Crystal & Space group & Functional & Result \\
\hline
AuCu3-type ScPd3 & - & DFT-r2SCAN & Raman scattering efficiency S of the strongest mode 0 ×10⁻⁹ per cm per sr; total Raman scattering efficiency 0 ×10⁻⁹ per cm per sr \\
W7Mo & Im-3m, No. 229 & DFT-r2SCAN & Raman scattering efficiency S of the strongest mode 0 ×10⁻⁹ per cm per sr; total Raman scattering efficiency 0 ×10⁻⁹ per cm per sr \\
SrCoO3 & R-3m, No. 166 & r²SCAN+U & Raman scattering efficiency S of the strongest mode 0 ×10⁻⁹ per cm per sr; total Raman scattering efficiency 0 ×10⁻⁹ per cm per sr \\
TiW7 & Im-3m, No. 229 & DFT-r2SCAN & Raman scattering efficiency S of the strongest mode 0 ×10⁻⁹ per cm per sr; total Raman scattering efficiency 0 ×10⁻⁹ per cm per sr \\
L10 FePt & P4/mmm & DFT-r2SCAN & Raman scattering efficiency S of the strongest mode 0 ×10⁻⁹ per cm per sr; total Raman scattering efficiency 0 ×10⁻⁹ per cm per sr \\
Cu3Au-type Mn3Ge & - & DFT-r2SCAN & Raman scattering efficiency S of the strongest mode 0 ×10⁻⁹ per cm per sr; total Raman scattering efficiency 0 ×10⁻⁹ per cm per sr \\
HfTa3C4 & Pm-3m, No. 221 & DFT-r2SCAN & Raman scattering efficiency S of the strongest mode 0 ×10⁻⁹ per cm per sr; total Raman scattering efficiency 0 ×10⁻⁹ per cm per sr \\
LaIn3 & Pm-3m & DFT-r2SCAN & Raman scattering efficiency S of the strongest mode 0 ×10⁻⁹ per cm per sr; total Raman scattering efficiency 0 ×10⁻⁹ per cm per sr \\
CsCl-type ScAg & - & DFT-r2SCAN & Raman scattering efficiency S of the strongest mode 0 ×10⁻⁹ per cm per sr; total Raman scattering efficiency 0 ×10⁻⁹ per cm per sr \\
cubic perovskite LaGaO3 & - & DFT-r2SCAN & Raman scattering efficiency S of the strongest mode 0 ×10⁻⁹ per cm per sr; total Raman scattering efficiency 0 ×10⁻⁹ per cm per sr; ⟨ε_∞⟩ 4.78 \\
NaCl-type LaS & - & r²SCAN+rVV10 & Raman scattering efficiency S of the strongest mode 0 ×10⁻⁹ per cm per sr; total Raman scattering efficiency 0 ×10⁻⁹ per cm per sr \\
L12 TaRh3 & - & DFT-r2SCAN & Raman scattering efficiency S of the strongest mode 0 ×10⁻⁹ per cm per sr; total Raman scattering efficiency 0 ×10⁻⁹ per cm per sr \\
B2 FeSi & - & DFT-r2SCAN & Raman scattering efficiency S of the strongest mode 0 ×10⁻⁹ per cm per sr; total Raman scattering efficiency 0 ×10⁻⁹ per cm per sr \\
UO3 & Pm-3m, No. 221 & DFT-r2SCAN & Raman scattering efficiency S of the strongest mode 0 ×10⁻⁹ per cm per sr; total Raman scattering efficiency 0 ×10⁻⁹ per cm per sr; ⟨ε_∞⟩ 5.84 \\
γ′-Ni3Al & Pm-3m, No. 221 & DFT-r2SCAN & Raman scattering efficiency S of the strongest mode 0 ×10⁻⁹ per cm per sr; total Raman scattering efficiency 0 ×10⁻⁹ per cm per sr \\
L12-ordered Fe3Pt & - & DFT-r2SCAN & Raman scattering efficiency S of the strongest mode 0 ×10⁻⁹ per cm per sr; total Raman scattering efficiency 0 ×10⁻⁹ per cm per sr \\